DFT results

Crystal & Method & Remark & Diffusion barrier of interstitial B along [11̄0] [eV] & Diffusion barrier of interstitial B along [112̄] [eV] \\
\hline
B diffusion along the Σ3 (111)[1-10] symmetric tilt grain boundary in fcc Rh & RPBE & the same calculation in r2SCAN missed its lab check & 1.59 & 1.59 \\